Simulation summary

According to HSEsol, the B4HfNb2(100) surface in No. 71 (7.9 Å thick) has a calculated electronic band gap of 0.00 eV.
At the SevenNet-0+D3(BJ) (machine-learned potential) level, BaCd2Cs2Se4 in No. 12 shows a lowest optical-branch frequency at the BZ center (negative for an imaginary mode) of 37.33 cm-1.
At the r²SCAN level, Nb6CuP2 in P-62m shows a formation enthalpy of -0.49 eV/atom.
At the PET-MAD-S 1.6 (machine-learned potential) level, tin incorporated on the indium sublattice (next to 2 In and 8 Sb) in AsIn6Sb5 in No. 99 (sublattice concentration 1/12) shows a substitutional energy of 0.21 eV.
At the SevenNet-0 (machine-learned potential) level, a neutral niobium vacancy (6-fold site) in Ba5LiNb4O15 in No. 166 (25-atom supercell, referenced to the pure elements) shows a defect formation enthalpy ΔH_f of 12.64 eV.
According to EAM (force field), Mo3Ta5 in No. 123 has a volume per atom of 17.0 Å³/atom.
According to optB88-vdW, Hf6Nb12Al11Hg in Amm2 has a D(E) averaged from about 0.4 eV below to about 0.4 eV above E_F of 0.720 states/eV per atom.
At the SevenNet-l3i5 (machine-learned potential) level, the GeLa3Pd3(010) surface in No. 44 (10.8 Å thick) shows a surface energy per unit area of 0.75 J/m².
At the r²SCAN+SOC level, the Ag3Cu7(110) surface in No. 99 (5.8 Å thick) (remark: doubtful: it includes the strain energy of another functional's geometry) shows a surface energy per unit area of 1.37 J/m².
At the optB88-vdW level, a neutral Ta-on-W antisite (site 2 of 2) in TaW2SnS8 in P3m1 (36-atom cell, from the pure elements) (remark: doubtful: it includes the strain energy of another functional's geometry) shows a defect formation enthalpy ΔH_f of -1.05 eV.
According to GGA-PBEsol, NaLi2MoO3F3 in R3 has a mean high-frequency relative permittivity of 2.821, a static refractive index n(0) averaged over directions of 1.680 and a linear birefringence (e-ray index minus o-ray index) of -0.128.
According to r²SCAN-L, copper incorporated on the chromium sublattice in α-Cr2Ti (sublattice concentration 1/16) has a D(E) averaged from about 0.4 eV below to about 0.4 eV above E_F of 0.848 states/eV per atom.
According to HSE, a (0001) film of AcAt3 (about 12 Å thick) has an electron affinity (EA) of 2.86 eV.
At the r²SCAN level, zirconium incorporated on the tantalum sublattice in Ge2TaTiV2 in No. 99 (sublattice concentration 1/4) shows a cell length a of 3.588 Å, a lattice parameter c of 7.109 Å, a doped-site bond distance d_avg, averaged over the 5 nearest neighbours of 2.678 Å and a relative change in mean atomic volume of 1.395 %.
According to GGA-PBEsol, neutral antisite scandium on the gallium sublattice in Co2GaSc3 in No. 123 (24-atom supercell, referenced to the pure elements) has a defect formation enthalpy ΔH_f of 1.99 eV.
According to LDA, AlClO in No. 29 has a calculated smallest direct gap of 3.896 eV.
At the HSE level, the TeZr3(110) surface in No. 123 (10.5 Å thick) shows a work function φ of 3.72 eV.
According to HSE12s+SOC, a (11-20) surface slab of C2TeY4 (thickness: approx. 7 Å, indexing: ordered cell, substitution: Se for outermost Te) has a calculated electronic band gap of 0.00 eV.
At the BEEF-vdW level, a (11-20) surface slab of Ag2CSc2 (thickness: approx. 10 Å, indexing: ordered cell, substitution: Hf for outermost Sc) shows a D(E) averaged from about 0.2 eV below to about 0.2 eV above E_F of 0.569 states/eV per atom.
At the GGA-PBEsol level, the BaCuSn(100) surface in No. 129 (11.7 Å thick) shows a surface energy per unit area of 0.66 J/m².
At the r²SCAN+D3(BJ) level, a neutral gallium vacancy (site 1 of 6) in As2Ga6InP5 in No. 160 (supercell of 42 atoms) (remark: doubtful: the moment doesn't fit the electron count, so bands are partly filled on this k-mesh) shows a net spin magnetization integrated over the cell of 1.625 μ_B and a maximum spin magnetic moment on a single atom of 0.293 μ_B.
At the rVV10 level, a neutral Ta interstitial in TaSnPt2Se8 in Pm (24-atom cell, from the pure elements) shows a defect formation enthalpy ΔH_f of 0.45 eV.
According to r²SCAN, strontium incorporated on the lanthanum sublattice in CoLaSi3 in No. 107 (sublattice concentration 1/5) has a substitutional energy of 1.26 eV.
At the GGA-PBEsol level, Co substituting for Fe (next to 8 Fe and 4 Ni) in MnFe6Pt2Ni in P4mm (16.7% Co) shows a cell length a of 2.660 Å, a lattice parameter c of 16.70 Å, a doped-site bond distance d_avg, averaged over the 12 nearest neighbours of 2.495 Å and a relative change in mean atomic volume of -0.608 %.